Simulation summary

- cubic RuMn3Nb12 in Pm-3m: r2SCAN net spin moment 0.1 μB/atom
- CuBiSb2 in P-3m1: r2SCAN+rVV10 net spin moment 0.0 μB/atom
- monoclinic InC in C2/m: r2SCAN net spin moment 0.0 μB/atom
- tetragonal ZnHgAg2F4 in I-42m: r2SCAN net spin moment 0.0 μB/atom